* TiSi₂ in Cmcm, cleavage fracture on (100) planes, C49-type (a < c < b setting), cleavage splitting one atomic layer between both surfaces, terminations of 1 Ti + 1 Si and 1 Ti + 3 Si per surface cell: r2SCAN (remark: r2SCAN probably overstates the clean faces' magnetism; this cut was chosen for its relaxed work, and a flat one may break fewer bonds) energy per unit area to pull the two half-crystals rigidly apart by 0.15 Å 0.133 J/m^2, energy per unit area to pull the two half-crystals rigidly apart by 0.3 Å 0.443 J/m^2, energy per unit area to pull the two half-crystals rigidly apart by 0.45 Å 0.856 J/m^2, energy per unit area to pull the two half-crystals rigidly apart by 0.6 Å 1.310 J/m^2, energy per unit area to pull the two half-crystals rigidly apart by 0.8 Å 1.902 J/m^2, energy per unit area to pull the two half-crystals rigidly apart by 1.05 Å 2.532 J/m^2
* LiTaO₃ in R3c, (011̄2) cleavage through a layer of interstitial H, LiNbO₃ type, 7.12 H nm⁻² or 2 per 2D primitive cell, neutral, cut at 1.03 Å plane spacing, Li/O terminations: r2SCAN energy per unit area to pull the two half-crystals rigidly apart by 0.25 Å 0.215 J/m^2, energy per unit area to pull the two half-crystals rigidly apart by 0.45 Å 0.539 J/m^2, energy per unit area to pull the two half-crystals rigidly apart by 0.65 Å 0.878 J/m^2, energy per unit area to pull the two half-crystals rigidly apart by 0.9 Å 1.255 J/m^2, energy per unit area to pull the two half-crystals rigidly apart by 1.4 Å 1.786 J/m^2, energy per unit area to pull the two half-crystals rigidly apart by 2.2 Å 2.174 J/m^2
* Sb in R3̄m, cleavage fracture on (011̄2) planes, A7-type, interlayer spacing of 2.92 Å at the cleavage plane: r2SCAN energy per unit area to pull the two half-crystals rigidly apart by 0.15 Å 0.036 J/m^2, energy per unit area to pull the two half-crystals rigidly apart by 0.3 Å 0.120 J/m^2, energy per unit area to pull the two half-crystals rigidly apart by 0.45 Å 0.222 J/m^2, energy per unit area to pull the two half-crystals rigidly apart by 0.49 Å 0.250 J/m^2, energy per unit area to pull the two half-crystals rigidly apart by 0.6 Å 0.328 J/m^2, energy per unit area to pull the two half-crystals rigidly apart by 0.8 Å 0.460 J/m^2
* TiN in Fm3̄m, cleavage along a (100) plane doped with Mo at Ti sites, areal density of Mo 2.79 per nm² (1 every 4 planar primitive cells), neutral cell, cut across a 2.12 Å interlayer gap, mixed Ti/N termination on each face: r2SCAN energy per unit area to pull the two half-crystals rigidly apart by 2.2 Å 3.368 J/m^2, rigid separation energy in the large-separation limit 3.703 J/m^2
* Cu in Fm3̄m, cleavage along a (111) plane doped with Al at Cu sites, Al coverage 9.04 atoms nm⁻² or 1 per 2 primitive 1×1 cells, no net cell charge, cleavage through a 2.06 Å interlayer gap: r2SCAN energy per unit area to pull the two half-crystals rigidly apart by 0.25 Å 0.261 J/m^2, energy per unit area to pull the two half-crystals rigidly apart by 0.45 Å 0.652 J/m^2, energy per unit area to pull the two half-crystals rigidly apart by 0.65 Å 1.060 J/m^2, energy per unit area to pull the two half-crystals rigidly apart by 0.9 Å 1.504 J/m^2, energy per unit area to pull the two half-crystals rigidly apart by 1.4 Å 2.118 J/m^2, energy per unit area to pull the two half-crystals rigidly apart by 2.2 Å 2.552 J/m^2
* NiAl in Pm-3m, cleavage through a sheet of Cu on Ni sites in the (110) plane, 2.16 Cu per nm² or 1 per 4 primitive cells of the plane, neutral cell, cut between atomic planes 2.02 Å apart, with Ni and Al outermost on both sides: r2SCAN energy per unit area to pull the two half-crystals rigidly apart by 0.25 Å 0.310 J/m^2, energy per unit area to pull the two half-crystals rigidly apart by 0.45 Å 0.801 J/m^2, energy per unit area to pull the two half-crystals rigidly apart by 0.53 Å 1.017 J/m^2, energy per unit area to pull the two half-crystals rigidly apart by 0.65 Å 1.341 J/m^2, energy per unit area to pull the two half-crystals rigidly apart by 0.9 Å 1.964 J/m^2, energy per unit area to pull the two half-crystals rigidly apart by 1.4 Å 2.848 J/m^2
* Ru in P6₃/mmc, cleavage along a (0001) plane doped with Au at Ru sites, Au coverage 3.95 atoms nm⁻² or 1 per 4 primitive 1×1 cells, no net cell charge, cleavage through a 2.13 Å interlayer gap: r2SCAN energy per unit area to pull the two half-crystals rigidly apart by 2.2 Å 4.501 J/m^2, rigid separation energy in the large-separation limit 4.899 J/m^2
* LiF in Fm3̄m, cleavage fracture on (210) planes, cleavage across an interplanar gap of 0.89 Å, exposing Li and F atoms on each side: r2SCAN energy per unit area to pull the two half-crystals rigidly apart by 0.15 Å 0.064 J/m^2, energy per unit area to pull the two half-crystals rigidly apart by 0.3 Å 0.211 J/m^2, energy per unit area to pull the two half-crystals rigidly apart by 0.45 Å 0.390 J/m^2, energy per unit area to pull the two half-crystals rigidly apart by 0.51 Å 0.465 J/m^2, energy per unit area to pull the two half-crystals rigidly apart by 0.6 Å 0.576 J/m^2, energy per unit area to pull the two half-crystals rigidly apart by 0.8 Å 0.807 J/m^2
* CuAu in P4/mmm, cleavage on the (111) plane, L10 structure, cut between atomic planes 2.23 Å apart, with Cu and Au outermost on both sides: r2SCAN energy per unit area to pull the two half-crystals rigidly apart by 1.4 Å 1.679 J/m^2, energy per unit area to pull the two half-crystals rigidly apart by 1.9 Å 1.962 J/m^2, energy per unit area to pull the two half-crystals rigidly apart by 2.6 Å 2.158 J/m^2, energy per unit area to pull the two half-crystals rigidly apart by 3.6 Å 2.249 J/m^2, rigid separation energy in the large-separation limit 2.273 J/m^2
* Rh in Fm-3m, cleavage through a sheet of Sc on Rh sites in the (111) plane, 4.0 Sc per nm² or 1 per 4 primitive cells of the plane, neutral cell, cut between atomic planes 2.19 Å apart: r2SCAN (remark: r2SCAN probably overstates the clean faces' magnetism) energy per unit area to pull the two half-crystals rigidly apart by 0.25 Å 0.396 J/m^2, energy per unit area to pull the two half-crystals rigidly apart by 0.45 Å 1.000 J/m^2, energy per unit area to pull the two half-crystals rigidly apart by 0.5 Å 1.161 J/m^2, energy per unit area to pull the two half-crystals rigidly apart by 0.65 Å 1.638 J/m^2, energy per unit area to pull the two half-crystals rigidly apart by 0.9 Å 2.357 J/m^2, energy per unit area to pull the two half-crystals rigidly apart by 1.4 Å 3.389 J/m^2
* HfSi2 in Cmcm, cleavage on the (110) plane, C49 structure, axes c < a < b, cut between atomic planes 0.70 Å apart, with Si outermost on both sides: r2SCAN (remark: r2SCAN probably overstates the clean faces' magnetism) energy per unit area to pull the two half-crystals rigidly apart by 0.15 Å 0.109 J/m^2, energy per unit area to pull the two half-crystals rigidly apart by 0.3 Å 0.380 J/m^2, energy per unit area to pull the two half-crystals rigidly apart by 0.45 Å 0.739 J/m^2, energy per unit area to pull the two half-crystals rigidly apart by 0.6 Å 1.130 J/m^2, energy per unit area to pull the two half-crystals rigidly apart by 0.8 Å 1.642 J/m^2, energy per unit area to pull the two half-crystals rigidly apart by 1.05 Å 2.218 J/m^2
* SiC in P6₃mc, cleavage fracture on (112̄0) planes, 4H polytype, interlayer spacing 1.54 Å at the cleavage plane, mixed Si/C termination on both faces: r2SCAN energy per unit area to pull the two half-crystals rigidly apart by 1.05 Å 4.896 J/m^2, energy per unit area to pull the two half-crystals rigidly apart by 1.4 Å 6.120 J/m^2, energy per unit area to pull the two half-crystals rigidly apart by 1.9 Å 7.027 J/m^2, energy per unit area to pull the two half-crystals rigidly apart by 2.6 Å 7.467 J/m^2, energy per unit area to pull the two half-crystals rigidly apart by 3.6 Å 7.620 J/m^2, rigid separation energy in the large-separation limit 7.660 J/m^2
* PbS in Fm3̄m, cleavage fracture on (111) planes, split across an interplanar gap of 1.73 Å, exposing lead on one face and sulfur on the opposite face: r2SCAN energy per unit area to pull the two half-crystals rigidly apart by 0.15 Å 0.039 J/m^2, energy per unit area to pull the two half-crystals rigidly apart by 0.3 Å 0.146 J/m^2, energy per unit area to pull the two half-crystals rigidly apart by 0.45 Å 0.306 J/m^2, energy per unit area to pull the two half-crystals rigidly apart by 0.6 Å 0.506 J/m^2, energy per unit area to pull the two half-crystals rigidly apart by 0.8 Å 0.809 J/m^2, energy per unit area to pull the two half-crystals rigidly apart by 0.95 Å 1.049 J/m^2
* Nb in Im3̄m, cleavage fracture on (111) planes, interlayer spacing 0.95 Å at the cleavage plane: r2SCAN (remark: r2SCAN probably overstates the clean faces' magnetism) energy per unit area to pull the two half-crystals rigidly apart by 0.15 Å 0.078 J/m^2, energy per unit area to pull the two half-crystals rigidly apart by 0.3 Å 0.286 J/m^2, energy per unit area to pull the two half-crystals rigidly apart by 0.45 Å 0.599 J/m^2, energy per unit area to pull the two half-crystals rigidly apart by 0.6 Å 0.985 J/m^2, energy per unit area to pull the two half-crystals rigidly apart by 0.8 Å 1.565 J/m^2, energy per unit area to pull the two half-crystals rigidly apart by 0.87 Å 1.775 J/m^2
* CoSi₂ in Fm3̄m, cleavage along a (111) plane doped with Ge at Si sites, fluorite-type structure, 2.05 Ge per nm² (1 per 4 primitive surface cells), charge-neutral cell, cleaved between atomic planes 1.53 Å apart, Si-terminated on both sides: r2SCAN energy per unit area to pull the two half-crystals rigidly apart by 0.25 Å 0.393 J/m^2, energy per unit area to pull the two half-crystals rigidly apart by 0.41 Å 0.836 J/m^2, energy per unit area to pull the two half-crystals rigidly apart by 0.45 Å 0.950 J/m^2, energy per unit area to pull the two half-crystals rigidly apart by 0.65 Å 1.492 J/m^2, energy per unit area to pull the two half-crystals rigidly apart by 0.9 Å 2.063 J/m^2, energy per unit area to pull the two half-crystals rigidly apart by 1.4 Å 2.755 J/m^2
* Hf in P6₃/mmc, cleavage fracture on (112̄0) planes, interlayer spacing 1.60 Å at the cleavage plane: r2SCAN (remark: r2SCAN probably overstates the clean faces' magnetism) energy per unit area to pull the two half-crystals rigidly apart by 0.15 Å 0.072 J/m^2, energy per unit area to pull the two half-crystals rigidly apart by 0.3 Å 0.256 J/m^2, energy per unit area to pull the two half-crystals rigidly apart by 0.45 Å 0.509 J/m^2, energy per unit area to pull the two half-crystals rigidly apart by 0.6 Å 0.792 J/m^2, energy per unit area to pull the two half-crystals rigidly apart by 0.8 Å 1.194 J/m^2, energy per unit area to pull the two half-crystals rigidly apart by 1.05 Å 1.699 J/m^2